Calculated properties

Cu2ZnSiS2Te2 [C2], +0.75% biaxial strain in the (001) plane / PBEsol / theoretical band gap 0.7 eV
Ti4V2CN5 [#156] / HSE06 / theoretical band gap 0.0 eV
VZrCrRu [#99] / rev-vdW-DF2 / theoretical band gap 0.0 eV
orthorhombic Sb2Se3, uniaxially strained by +2% along [001] / HSE06+D3 / theoretical band gap 1.5 eV [lab value: unstrained Sb2Se3 (Pnma): band gap = 1.16 eV (indirect, optical absorption threshold)]